With GFN1-xTB (tight binding), we obtain for InGaN2 (R3m) (-0.5% uniaxial strain along [0001]) a volume of 14.9 Å³ per atom.